When a surface Si atom (bonded to 3 N, and to N of the adsorbate; 0.3 Å below the adsorbate-free surface's top heavy atom; one of 3 alike) beside intact adsorbed ZrCp(NMe2)3 on bare β-Si3N4 (0001) surface (adsorbed at an areal density of 0.67/nm²) is calculated with r2SCAN on r2SCAN+rVV10 geometries (remark: the surface is metastable, as it has a lower form; partly dissociated, with a bond stretched by over 18%), the ground-state q_Bader(Si) is 3.05 e, the Si Bader charge (core-hole state, incl. hole charge) is 2.94 e and the initial-state Si 2p3/2 CLS range over like atoms (max − min) is 0.09 eV.
When a surface Si atom (bonded to 3 Ni and Si, and to Si of the adsorbate; 0.5 Å above the adsorbate-free surface's top heavy atom) beside intact adsorbed SiH2 on bare NiSi (010) substrate (Pnma axes, b < a, c) (adsorbed at an areal density of 0.89/nm²) is calculated with r2SCAN on r2SCAN+rVV10 geometries (remark: the thin slab distorts; the surface is metastable, as it has a lower form; at best metastable, as a reacted form is lower; a bond of the surface opens), the ground-state q_Bader(Si) is 0.09 e and the Si Bader charge (core-hole state, incl. hole charge) is -0.82 e.
When a Si atom (in Cl3Si; bonded to 3 Cl, and to 3 Pd of the surface) of reacted Si2Cl6 (split into Cl3Si (on Pd), 2 × Cl (on Pd) and ClSi (on Pd)) on bare (111)-oriented palladium surface (adsorbed at an areal density of 0.95/nm²) is calculated with r2SCAN on r2SCAN+rVV10 geometries (remark: other products may be lower), the ground-state q_Bader(Si) is 2.21 e, the Si Bader charge (core-hole state, incl. hole charge) is 1.38 e and the adsorbate Bader electron gain in the core-hole state (overstates charge transfer) is 1.22.
We ran r2SCAN on r2SCAN+rVV10 geometries on a Si atom (bonded to 4 F, and to O of the surface) of intact adsorbed SiF4 on pristine (001) facet of m-HfO2 (adsorbed at an areal density of 0.95/nm²) (remark: the surface is metastable, as it has a lower form; at best metastable, as a reacted form is lower; a bond of the surface opens) and found that its ground-state q_Bader(Si) is 3.26 e, its Si Bader charge (core-hole state, incl. hole charge) is 3.52 e and its adsorbate Bader electron gain in the core-hole state (overstates charge transfer) is 0.33.